Calculated properties

Within DFT-LDA, NbCrN2 (P4/mmm) (ε_[100] = -3%, uniaxial) is found to have a density of states within about 0.2 eV of the Fermi level of 0.456 states/eV per atom, a mean Fermi velocity of 5.843 10⁵ m/s, a spin polarisation near the Fermi level of 0.94 % and a largest spin moment on one atom of 1.951 μB.
Si2CGe (P3m1) (ε_[0001] = -2.25%, uniaxial) was studied in r2SCAN meta-GGA, where its density of states within about 0.4 eV of the Fermi level equals 0.116 states/eV per atom, its energy relative to the unstrained cell equals 7.087 meV/atom and its uniaxial stress, positive in tension equals -6.769 GPa.
rock-salt zirconium nitride was studied in SevenNet-0 (machine-learned potential), where its bulk modulus equals 263 GPa. When it is measured, the bulk modulus is 248 GPa.
La5Sn3 (P6_3/mcm) was studied in r2SCAN meta-GGA, where its density equals 6.284 g/cm³, its mean distance to the nearest neighbour equals 3.306 Å, its lattice constant a equals 9.519 Å, its lattice constant c equals 7.076 Å and its mean distance from the La site to its first shell of neighbours equals 3.486 Å.
antiperovskite Fe3GaN was studied in DFT (PBE), where its net magnetic moment equals 1.05 μB per atom.
ordered InGa0.5Al0.5S3 (P-6m2) was studied in DFT (PBEsol), where its volume equals 20.6 Å³ per atom.
Within DFT (PBEsol), Ga2S2Te (I4_1md) ((001)-plane biaxial strain: +2.4%) is found to have a lattice constant a of 7.226 Å, a lattice constant c of 9.962 Å, a density of 4.229 g/cm³, a mean distance to the nearest neighbour of 2.351 Å, a shortest distance from Ga to its first shell of neighbours of 2.294 Å and a longest distance from Ga to its first shell of neighbours of 2.578 Å.
Sn4SiGe5 (Imm2) (-1.5% uniaxial strain along [010]) was studied in MACE-MPA-0 (machine-learned potential), where its volume equals 27.3 Å³ per atom.
Within PET-OMAD-S (machine-learned potential), ordered Al2BiAs0.5Sb0.5 (P-42m) is found to have a lowest optical phonon at the zone centre (negative if imaginary) of 43.34 cm⁻¹.
PbGe7 (Pmm2) was studied in DFT (PBE), where its density of states within about 0.2 eV of the Fermi level equals 0.065 states/eV per atom.
NbV3O8 (Cmmm) was studied in DFT (PBEsol), where its lattice constant a equals 6.490 Å, its lattice constant b equals 6.522 Å, its lattice constant c equals 5.766 Å, its density equals 5.086 g/cm³ and its mean distance to the nearest neighbour equals 1.931 Å.
VMnO4 (Cmmm) was studied in SevenNet-0 (machine-learned potential) (remark: without LO-TO splitting), where its highest zone-center phonon frequency equals 709 cm⁻¹.
In3Al3P2Sb4 (P3m1) was studied in MACE-MPA-0 (machine-learned potential), where its formation energy equals -0.18 eV per atom.
Within PET-OMat-S (machine-learned potential), Mg2CrB6 (P6/mmm) is found to have a formation energy of -0.19 eV per atom.
Ga6N2As3Sb (P3m1) was studied in PBE+D3(BJ), where its theoretical band gap equals 0.00 eV.
Within CHGNet 0.3.0 (machine-learned potential), ordered MgS0.5Se0.5 (P-4m2) (ε_[110] = -0.5%, uniaxial) is found to have a volume of 25.1 Å³ per atom.